Crystal  System  Theory  Remark  Nuclear quadrupole coupling constant (NQCC) of gallium-69 [MHz]  η$_{EFG}$
gallium mononitride (GaN)  gallium–nitrogen divacancy (VGa–VN), charge +2, spin 1, about Cs symmetry, nucleus: Ga with 4 N at 1.93 to 1.94 Å, 1.93 Å from the atom with the most spin, mean of 2 alike  HSE06  the sign means little, as η is near 1  -6.48  0.92